Simulation summary

Q: What does SG4 give for trigonal RbCaSbI6 (space group P312) (+1.5% (0001) biaxial strain, out-of-plane dimension fixed)?
A: The E_strain is 1.491 meV per atom and the average in-plane stress (tensile positive) is 0.332 GPa.

Q: What does mBEEF give for tetragonal CdSnAs2 (space group P-4m2) ((001)-plane biaxial strain: +1.2%)?
A: The E_strain is 1.384 meV per atom and the average in-plane stress (tensile positive) is 0.827 GPa.

Q: What does DFT (r2SCAN) give for tetragonal NaCuC2 (space group P4/mmm) (-1% axial strain in the [100] direction)?
A: The E_strain is 0.222 meV per atom and the uniaxial stress (+ tensile, − compressive) is -0.419 GPa.

Q: What does GAM give for c-Zr3N4 ((110)-plane biaxial strain: +1%)?
A: The E_strain is 1.015 meV per atom and the average in-plane stress (tensile positive) is 1.903 GPa.

Q: What does DFT-LDA give for tetragonal Cs2LiAuF6 (space group I4/mmm) (applied [110]–[001] shear of +6.75%)?
A: The E_strain is 4.833 meV per atom and the shearing stress (τ) is 1.442 GPa.

Q: What does DFT (r2SCAN) give for rocksalt BaO ((110)-plane biaxial strain: -0.5%)?
A: The E_strain is 0.577 meV per atom and the average in-plane stress (tensile positive) is -0.672 GPa.

Task: estimate the MACE-MPA-0 (machine-learned potential) result for cubic Mn2CoSn (space group F-43m) (+1.2% axial strain in the [111] direction).
Answer: E_strain 1.443 meV per atom and uniaxial stress (+ tensile, − compressive) 2.757 GPa

Task: estimate the DFT-LDA result for monoclinic Sc2S3 (space group C2/m) (-2.25% axial strain in the [010] direction).
Answer: E_strain 4.057 meV per atom and uniaxial stress (+ tensile, − compressive) -2.951 GPa